Simulation summary

At the DFT (r2SCAN) level, ScRu<sub>4</sub>Sn<sub>3</sub> (I4/mmm, tetragonal) shows a nearest neighbours (Ru–Sn) of 2.71 Å and a nearest neighbours (Sc–Ru) of 2.79 Å.
According to DFT (r2SCAN), Pd<sub>6</sub>SbAs<sub>2</sub> (C2/m, monoclinic) has a nearest neighbours (Pd–As) of 2.50 Å and a nearest neighbours (Pd–Sb) of 2.67 Å.
At the DFT (r2SCAN) level, SrCuSi (P-6m2, hexagonal) shows a nearest neighbours (Cu–Si) of 2.36 Å and a nearest neighbours (Sr–Cu) of 3.33 Å.
According to DFT (r2SCAN), Ti<sub>2</sub>Mo<sub>3</sub>Si<sub>4</sub> (Pnma, orthorhombic) has a nearest neighbours (Mo–Si) of 2.43 Å, a nearest neighbours (Si–Si) of 2.43 Å and a nearest neighbours (Ti–Si) of 2.63 Å.
According to r2SCAN+rVV10, PdS<sub>2</sub>Cl<sub>6</sub> (P-1, triclinic) has a nearest neighbours (S–Cl) of 2.02 Å, a nearest neighbours (Pd–S) of 2.29 Å and a nearest neighbours (Pd–Cl) of 2.32 Å.
At the r2SCAN+rVV10 level, C12H20CoN6O8S2 (C2/m) shows a nearest neighbours (O–H) of 0.98 Å, a nearest neighbours (C–H) of 1.08 Å, a nearest neighbours (C–N) of 1.18 Å, a nearest neighbours (O–N) of 1.29 Å, a nearest neighbours (C–S) of 1.63 Å and a nearest neighbours (Co–N) of 2.05 Å.
According to r2SCAN+U, Na<sub>2</sub>NiAlO<sub>4</sub> (P2/m, monoclinic) has a nearest neighbours (Al–O) of 1.91 Å, a nearest neighbours (Ni–O) of 1.92 Å and a nearest neighbours (Na–O) of 2.28 Å.
At the r2SCAN+rVV10 level, Y<sub>6</sub>Sb<sub>3</sub>AsSe<sub>2</sub> (C2/m, monoclinic) shows a nearest neighbours (Y–As) of 2.90 Å, a nearest neighbours (Y–Se) of 2.96 Å and a nearest neighbours (Y–Sb) of 3.02 Å.
At the DFT (r2SCAN) level, Sc<sub>3</sub>Nb<sub>3</sub>Ru<sub>10</sub>B<sub>4</sub> (Amm2, orthorhombic) shows a nearest neighbours (Ru–B) of 2.19 Å, a nearest neighbours (Nb–Ru) of 2.62 Å and a nearest neighbours (Sc–B) of 2.70 Å.
At the r2SCAN+U level, FeSe2O5 (Pbcn) shows a nearest neighbours (Se–O) of 1.67 Å and a nearest neighbours (Fe–O) of 2.12 Å.
At the r2SCAN+U+rVV10 level, Na<sub>3</sub>Tl<sub>3</sub>VBr<sub>8</sub> (R-3m, rhombohedral) shows a nearest neighbours (V–Br) of 2.70 Å, a nearest neighbours (Na–Br) of 2.93 Å and a nearest neighbours (Tl–Br) of 3.28 Å.
According to r2SCAN+rVV10, K<sub>2</sub>ReI<sub>2</sub>Br<sub>4</sub> (C2/m, monoclinic) has a nearest neighbours (Re–Br) of 2.52 Å, a nearest neighbours (Re–I) of 2.73 Å and a nearest neighbours (K–Br) of 3.40 Å.
According to r2SCAN+rVV10, CePu2Br6 (C2/m) has a nearest neighbours (Pu–Br) of 2.95 Å and a nearest neighbours (Ce–Br) of 3.00 Å.
At the r2SCAN+rVV10 level, CaRhSb<sub>2</sub> (R3m, rhombohedral) shows a nearest neighbours (Rh–Sb) of 2.65 Å and a nearest neighbours (Ca–Sb) of 3.12 Å.
According to DFT (r2SCAN), Sc<sub>3</sub>Zr<sub>3</sub>FeTe<sub>2</sub> (P-62m, hexagonal) has a nearest neighbours (Sc–Fe) of 2.61 Å and a nearest neighbours (Zr–Te) of 2.99 Å.
At the r2SCAN+rVV10 level, Pb3Ga2Cl8 (C2/m) shows a nearest neighbours (Ga–Cl) of 2.74 Å and a nearest neighbours (Pb–Cl) of 2.86 Å.
At the r2SCAN+U+rVV10 level, Cu<sub>2</sub>PdBr<sub>8</sub> (C2/m, monoclinic) shows a nearest neighbours (Cu–Br) of 2.35 Å, a nearest neighbours (Br–Br) of 2.45 Å and a nearest neighbours (Pd–Br) of 2.49 Å.
According to r2SCAN+U+rVV10, Cs2AgFeCl6 (Fm-3m) has a nearest neighbours (Fe–Cl) of 2.41 Å, a nearest neighbours (Ag–Cl) of 2.69 Å and a nearest neighbours (Cs–Cl) of 3.61 Å.
At the r2SCAN+rVV10 level, BaCeCu<sub>2</sub>Cl<sub>8</sub> (P-3, trigonal) shows a nearest neighbours (Cu–Cl) of 2.22 Å, a nearest neighbours (Ce–Cl) of 2.65 Å and a nearest neighbours (Ba–Cl) of 3.54 Å.
At the r2SCAN+rVV10 level, RbCeNiS<sub>3</sub> (Cmcm, orthorhombic) shows a nearest neighbours (Ni–S) of 2.27 Å, a nearest neighbours (Ce–S) of 2.72 Å and a nearest neighbours (Rb–S) of 3.35 Å.
At the r2SCAN+U level, NaMn<sub>2</sub>MoF<sub>8</sub> (Cmmm, orthorhombic) shows a nearest neighbours (Mo–F) of 2.06 Å, a nearest neighbours (Mn–F) of 2.08 Å and a nearest neighbours (Na–F) of 2.18 Å.
According to DFT (r2SCAN), Ta2Nb3Fe (Cmmm) has a nearest neighbours (Ta–Fe) of 2.68 Å and a nearest neighbours (Nb–Nb) of 2.72 Å.
According to r2SCAN+rVV10, C11H4Cl2F3N5O3S4 (P-1) has a nearest neighbours (C–S) of 1.70 Å and a nearest neighbours (C–Cl) of 1.71 Å.
According to DFT (r2SCAN), MnTi<sub>4</sub>N<sub>5</sub> (I4/mmm, tetragonal) has a nearest neighbours (Mn–N) of 2.11 Å and a nearest neighbours (Ti–N) of 2.11 Å.